{"formula": "Cs2Li2BrCl3", "sg": "P-4m2", "xc": "PET-OMat-S (machine-learned potential)", "remark": "doubtful: the cell and its end members may not have kept one structure", "energy of mixing from CsLiBr2 and CsLiCl2 in the P4/nmm structure [meV/atom]": 8.032}